Computed values

Task: estimate the MACE-MPA-0 (machine-learned potential) result for cubic perovskite potassium niobate (remark: without LO-TO splitting).
Answer: highest-frequency Γ mode without LO–TO splitting 444 cm⁻¹
In experiments on KNbO3 (Pm-3m), the highest zone-centre phonon is 826 cm⁻¹ (cubic, 710 K, LO3 mode, IR reflectance).

Q: What does GFN1-xTB (tight binding) give for GeSi5C6 (space group P3m1) (-4.5% biaxial strain in the (0001) plane, other dimensions held) (remark: without LO-TO splitting)?
A: The highest-frequency Γ mode without LO–TO splitting is 859 cm⁻¹.